Computed values

* N adatom on the mixed Si/Ti-terminated Ti5Si3(0001) surface, N at its most stable site, 2.1 atoms/nm²: rev-vdW-DF2 height of N above the clean surface's top atoms 0.74 Å, distance from N to the nearest Ti 1.90 Å, Bader charge of N -1.39 e